Calculated properties

SrZnBi₂ intermetallic in I4/mmm by r2SCAN+rVV10 => NN Zn–Bi separation 2.85 angstrom, dNN(Bi–Bi) 3.21 angstrom, NN Sr–Bi separation 3.45 angstrom
Hf₂Pd₉In intermetallic in P4/mmm by r²SCAN => NN Hf–Pd separation 2.76 angstrom, dNN(Pd–Pd) 2.80 angstrom, NN Pd–In separation 2.82 angstrom
Sr₃Ag₇In₂ intermetallic in R3̄m by r²SCAN => dNN(Ag–Ag) 2.89 angstrom, NN Ag–In separation 2.89 angstrom, NN Sr–Ag separation 3.38 angstrom, NN Sr–In separation 3.41 angstrom
sodium promethium magnesium bromide NaPmMgBr₆ in P3̄1c by r2SCAN+rVV10 => NN Mg–Br separation 2.68 angstrom, NN Pm–Br separation 2.87 angstrom, NN Na–Br separation 2.96 angstrom
Ba₆SrCa intermetallic in Amm2 by r²SCAN => NN Sr–Ca separation 4.22 angstrom, NN Ba–Ca separation 4.23 angstrom, dNN(Ba–Ba) 4.25 angstrom
lanthanum cobalt ruthenium arsenide La₂Co₃RuAs₄ in P4̄m2 by r²SCAN => NN Co–As separation 2.35 angstrom, NN Ru–As separation 2.48 angstrom, NN La–As separation 3.13 angstrom
CaNi₆Ga₄ intermetallic in P6̄m2 by r²SCAN => NN Ni–Ga separation 2.36 angstrom, NN Ca–Ga separation 3.00 angstrom
NiIrP in F-43m by r²SCAN => NN Ir–P separation 2.33 angstrom, NN Ni–P separation 2.33 angstrom
ZrAgAl intermetallic in Imma by r²SCAN => NN Ag–Al separation 2.68 angstrom, NN Zr–Al separation 3.08 angstrom
palladium platinum boride Pd₃PtB₂ in Pm by r²SCAN => NN Pt–B separation 2.08 angstrom, NN Pd–B separation 2.13 angstrom
AcScTeO₆ in P312 by r²SCAN => NN Te–O separation 1.93 angstrom, NN Sc–O separation 2.10 angstrom, NN Ac–O separation 2.55 angstrom
Ca₄AuIn intermetallic in C2/c by r²SCAN => NN Ca–Au separation 3.05 angstrom, NN Ca–In separation 3.27 angstrom
SrPd₂In intermetallic in Pmmn by r²SCAN => NN Pd–In separation 2.70 angstrom, NN Sr–Pd separation 3.13 angstrom
CoSiC₄O₄F₃ in Cmce by r2SCAN+U+rVV10 => NN C–O separation 1.13 angstrom, NN Si–F separation 1.59 angstrom, NN Co–C separation 1.77 angstrom
FrTl(SeO₄)₂ in R3̄ by r²SCAN => NN Se–O separation 1.62 angstrom, NN Tl–O separation 2.25 angstrom, NN Fr–O separation 3.22 angstrom
ruthenium aluminum silicide Ru₅AlSi₄ in P4/mmm by r²SCAN => NN Ru–Si separation 2.46 angstrom, NN Ru–Al separation 2.59 angstrom
BaTiP₂S₈ in P3̄ by r²SCAN => NN P–S separation 1.99 angstrom, NN Ti–S separation 2.44 angstrom, NN Ba–S separation 3.46 angstrom
Cs2AgPu3O12 in R-3m by r²SCAN => NN Pu–O separation 1.82 angstrom, NN Ag–O separation 2.37 angstrom, NN Cs–O separation 3.27 angstrom
LiCaUBr6 in P-31c by r2SCAN+U => NN Li–Br separation 2.78 angstrom, NN Ca–Br separation 2.92 angstrom, NN U–Br separation 2.92 angstrom
La2GaAl7 in P-4m2 by r²SCAN => dNN(Al–Al) 2.56 angstrom, NN Ga–Al separation 2.62 angstrom, NN La–Al separation 3.36 angstrom
calcium cobalt zinc germanide CaCo₂ZnGe₂ in P3̄m1 by r²SCAN => NN Co–Ge separation 2.39 angstrom, NN Co–Zn separation 2.49 angstrom, NN Ca–Ge separation 3.04 angstrom
CuGa2Al in P21/m by r²SCAN => NN Cu–Al separation 2.46 angstrom, dNN(Ga–Ga) 2.49 angstrom
C₁₀H₁₃ClN₃O₃P in P1̄ by r2SCAN+rVV10 => NN H–N separation 1.04 angstrom, NN C–H separation 1.08 angstrom, NN C–N separation 1.32 angstrom, dNN(C–C) 1.38 angstrom, NN C–O separation 1.46 angstrom, NN P–O separation 1.48 angstrom
lanthanum gadolinium oxide La₃Gd₅O₁₂ in I2₁2₁2₁ by r²SCAN => NN Gd–O separation 2.27 angstrom, NN La–O separation 2.38 angstrom
LaNiO3 in P4/mbm by r2SCAN+U => NN Ni–O separation 1.93 angstrom, NN La–O separation 2.54 angstrom
nickel aluminum arsenide Ni₁₂AlAs₃ in P4/mmm by r²SCAN => NN Ni–As separation 2.46 angstrom, dNN(Ni–Ni) 2.49 angstrom, NN Ni–Al separation 2.50 angstrom
K3CoH6 in Pnma by r²SCAN => NN Co–H separation 1.53 angstrom, NN K–H separation 2.49 angstrom
rubidium indium gallium chloride RbInGa₂Cl₈ in P3̄ by r2SCAN+rVV10 => NN Ga–Cl separation 2.18 angstrom, NN In–Cl separation 3.15 angstrom, NN Rb–Cl separation 3.65 angstrom
Nb₅Mo₄Rh intermetallic in P4/mmm by r²SCAN => NN Nb–Mo separation 2.74 angstrom, NN Nb–Rh separation 2.79 angstrom
rubidium potassium rhodium fluoride Rb₂KRhF₆ in I4/m by r²SCAN => NN Rh–F separation 1.98 angstrom, NN K–F separation 2.50 angstrom, NN Rb–F separation 2.91 angstrom
Na₃Li₂Br₃Cl₂ in I4/mmm by r2SCAN+rVV10 => NN Li–Cl separation 2.34 angstrom, NN Na–Cl separation 2.80 angstrom, NN Na–Br separation 2.86 angstrom
AgAu₆Zn₃ intermetallic in P2₁/m by r²SCAN => NN Au–Zn separation 2.65 angstrom, dNN(Au–Au) 2.83 angstrom, NN Ag–Au separation 2.90 angstrom